DFT results

2H-moly disulfide (space group P6₃/mmc), O_S-O_S pair, 2H polytype, at the measured lattice, charge 0, atom: S with 3 Mo at 2.39 to 2.41 Å, 5.5 Å from the defect
functional: r2SCAN meta-GGA
net Bader charge on S in the ground state: -0.63 e
defect-induced change in the Bader charge on sulfur: 0.00 e

bare Cu(111), S atom (bonded to 3 Cu of the surface) of adsorbed atomic S, coverage 1.14 per nm²
functional: r2SCAN on r2SCAN+rVV10 geometries
S Bader charge (ground state): -0.60 e
Bader atomic charge q(S) in the core-hole final state, hole charge counted: -0.52 e
Bader electrons gained by the adsorbate upon core-hole creation (overestimates the charge transfer): 0.92

hexagonal SiC (carborundum) (space group P6₃mc), one S atom replacing one C atom at the (0001)-plane stacking fault SF(4,1), 4H polytype, Zhdanov stacking sequence running towards the silicon face, in the 0 charge state
functional: r2SCAN (VASP)
remark: the charge may not stay on the guest
Q_Bader(S), site nearest the fault plane: -1.6 e
d_min(S–Si) at the site closest to the fault plane: 2.198 angstrom
off-center displacement of S at the site closest to the fault plane: 0.02 angstrom
net atomic charge of S from Bader analysis, far from the fault: -1.6 e
shortest S–Si bond length far from the fault: 2.161 angstrom
off-site shift Δr(S) at a site remote from the fault: 0.07 angstrom

2H-tungsten(IV) sulfide, Cl_S center, 2H polytype, at the measured lattice, charge +1, atom: S with 3 W at 2.40 Å, 3.2 Å from the defect
functional: r2SCAN meta-GGA
net Bader charge on S in the ground state: -0.67 e
defect-induced change in the Bader charge on sulfur: 0.01 e

clean Ir(111), S atom (bonded to 3 Ir of the surface) of reacted H2S (split into S (on Ir) and 2 × H (on Ir)), coverage 0.98 × 10¹⁴ cm⁻²
functional: r2SCAN on r2SCAN+rVV10 geometries
remark: other products may be lower
S Bader charge (ground state): -0.19 e
Bader atomic charge q(S) in the core-hole final state, hole charge counted: -0.29 e
Bader electrons gained by the adsorbate upon core-hole creation (overestimates the charge transfer): 1.09

pristine RuAl (110) facet, S atom (in C4H4S; bonded to C, and to 2 Ru and Al of the surface) of reacted thiophene (rearranged), coverage 1.00 × 10¹⁴ cm⁻²
functional: r2SCAN on r2SCAN+rVV10 geometries
remark: other products may be lower
S Bader charge (ground state): -0.42 e
Bader atomic charge q(S) in the core-hole final state, hole charge counted: -0.41 e
Bader electrons gained by the adsorbate upon core-hole creation (overestimates the charge transfer): 0.95

hydroxylated (1̄11) surface of monoclinic HfO₂ with 2.3 terminal and 2.3 bridging OH groups per nm², S atom (bonded to H and C, and to Hf of the surface; donating an H bond to O) of intact adsorbed HexSH, coverage 0.76 × 10¹⁴ cm⁻²
functional: r2SCAN on r2SCAN+rVV10 geometries
S Bader charge (ground state): -0.19 e
Bader atomic charge q(S) in the core-hole final state, hole charge counted: -0.14 e
Bader electrons gained by the adsorbate upon core-hole creation (overestimates the charge transfer): 0.20

Si0.5Ge0.5(100)-(2×1), with one H on each dimer atom, S atom (in F4S, which has no bond to the surface; bonded to 4 F) of reacted SF6 (split into F4S (with no bond to the surface) and 2 × F (on Si)), coverage 0.82 per nm²
functional: r2SCAN on r2SCAN+rVV10 geometries
remark: one random arrangement of the alloy; other products may be lower
S Bader charge (ground state): 2.62 e

zincite (zinc monoxide), S_O-Ag_Zn pair, charge -1, atom: S with 3 Zn at 2.22 to 2.23 Å and 1 Ag at 2.45 Å, part of the defect
functional: r2SCAN meta-GGA
net Bader charge on S in the ground state: -0.95 e

O(2×2)/Ru(0001) surface with hcp-site O at 1/4 ML coverage, S atom (bonded to H and C, and to Ru of the surface; donating an H bond to O) of intact adsorbed HexSH, coverage 0.99 × 10¹⁴ cm⁻²
functional: r2SCAN on r2SCAN+rVV10 geometries
S Bader charge (ground state): 0.01 e
Bader atomic charge q(S) in the core-hole final state, hole charge counted: -0.13 e
Bader electrons gained by the adsorbate upon core-hole creation (overestimates the charge transfer): 0.60